According to DFT (r2SCAN), migration of the F interstitial in Nb (#229) (at the highest-energy saddle point for 3D diffusion, F coordinated by 4 Nb) has a shortest F-Nb distance of 2.14 Å, a distance of F from the nearest ideal Nb site of 1.86 Å and a length of F's hop of 1.66 Å.